Simulation summary

Crystal  Space group  System  Theory  Result
BaCaSn  No. 62  elements: metals  DFT (r2SCAN)  energy of the cheapest swap of two unlike atoms 0.69 eV
post-perovskite magnesium metagermanate  No. 63  Na_Mg  r2SCAN, against HSE06's band edges  defect's acceptor level, above the valence-band top 1.27 eV; defect's deepest level, from the nearer band edge 1.27 eV